cleavage of the Si–H bond in the SiH(SiH$_3$)$_2$–H cluster model of silicon by F⁻ in aqueous solution, 3 additional explicit water molecules, 1 M etchant, associative mechanism by B3LYP-D4/C-PCM (remark: this method missed its lab check) -> Gibbs free energy increase at 25 °C between the two points that define the ωB97M-V barrier 125.7 kJ mol⁻¹
the aqueous oxidation of the Si-Ge bond of Si(GeH3)(OH)2-GeH3 (a cluster model of SiGe) by H2SO5, 3 further explicit waters, etchant at 1 mol/L, its parts already together, one-step oxidation by B3LYP-D4/C-PCM (remark: this method missed its lab check; a structure keeps a stray imaginary mode; ωB97M-V's barriers for Ge and SiGe are far above those from measured etch rates) -> Gibbs free energy increase at 25 °C between the two points that define the ωB97M-V barrier 76.0 kJ mol⁻¹
aqueous cleavage of the In-O bond of In(OH)2(H2O)-OZn(OH)(H2O)2 (a cluster model of an oxide of In, Ga, Zn or Sn, such as IGZO or ITO) by HF with H3O⁺, 3 additional explicit water molecules, 1 M preassociated etchant, incoming ligand binds to the metal first by B3LYP-D4/C-PCM (remark: this method missed its lab check; the metal has fewer neighbors than in many solids, so may react far more easily than its film; the metal may hold too few waters; ωB97M-V's barriers on metals are below measured ones; forms with a further bridge, which can be much lower, were left out) -> Gibbs free energy increase at 25 °C between the two points that define the ωB97M-V barrier 33.5 kJ mol⁻¹
aqueous cleavage of the Si-Si bond of SiH2(OH)-SiH2PH2 (a cluster model of phosphorus-doped silicon) by OH⁻, 3 additional explicit water molecules, 1 M etchant, associative mechanism by B3LYP-D4/C-PCM (remark: this method missed its lab check) -> Gibbs free energy increase at 25 °C between the two points that define the ωB97M-V barrier 64.9 kJ mol⁻¹
the aqueous cleavage of the Si-N bond of Si(NH2)F2-NH2 (a cluster model of silicon nitride) by water, 3 further explicit waters, in pure water, associative path by B3LYP-D4/C-PCM (remark: this method missed its lab check; ωB97M-V's Si-N barriers are far below those from measured etch rates) -> Gibbs free energy increase at 25 °C between the two points that define the ωB97M-V barrier 37.8 kJ mol⁻¹
Si nitride Si-N bond cleavage by F⁻ (Si(NH$_2$)(OH)$_2$-NH$_2$ cluster, water as solvent), 3 additional explicit water molecules, 1 M etchant, associative mechanism by B3LYP-D4/C-PCM (remark: this method missed its lab check; ωB97M-V's Si-N barriers are far below those from measured etch rates) -> Gibbs free energy increase at 25 °C between the two points that define the ωB97M-V barrier 63.5 kJ mol⁻¹
the aqueous cleavage of the B-N bond of B(OH)2-NHSiH3 (a cluster model of SiBN) by HF, 3 further explicit waters, etchant at 1 mol/L, associative path by B3LYP-D4/C-PCM (remark: this method missed its lab check) -> Gibbs free energy increase at 25 °C between the two points that define the ωB97M-V barrier 74.0 kJ mol⁻¹
silicon oxidation by aqueous H$_2$O$_2$ in the cluster approximation (Si-Si bond of SiH$_2$(OH)-SiH$_2$OH), microsolvated by 3 additional H2O, c(etchant) = 1 mol/L, oxidation in multiple steps by B3LYP-D4/C-PCM (remark: this method missed its lab check) -> Gibbs free energy increase at 25 °C between the two points that define the ωB97M-V barrier 75.8 kJ mol⁻¹